Simulation summary

With DD-RSH-CAM, we obtain for Zr on the Al site (ZrAl) in ordered Sc0.125Al0.875N [Cm] (atomically ordered alloy, substitution at the 2a Wyckoff site, 4 neighbouring N atoms, average site–N distance 1.91 Å) a nearest-neighbour Zr–N distance, charge state +1 of 2.00 Å, a displacement of Zr from the lattice site in charge state +1 of 0.10 Å, a nearest-neighbour Zr–N distance, charge state 0 of 2.04 Å, a displacement of Zr from the lattice site in charge state 0 of 0.15 Å, a nearest-neighbour Zr–N distance, charge state -1 of 2.05 Å and a displacement of Zr from the lattice site in charge state -1 of 0.21 Å.

Calculations on Zr on the Ta site (ZrTa) in anosovite-type Ta3N5 (Wyckoff 4c, CN = 6 (N), d_avg = 2.08 Å) with DD-RSH-CAM yield a nearest-neighbour Zr–N distance, charge state +3 of 2.10 Å and a displacement of Zr from the lattice site in charge state +3 of 0.16 Å.

Calculations on Zr on Si's site in alpha-Si3N4 [P31c] (on the 6c site with 4 N neighbours at a mean 1.74 Å) with r²SCAN yield a nearest-neighbour Zr–N distance, charge state -4 of 2.11 Å and a displacement of Zr from the lattice site in charge state -4 of 0.55 Å.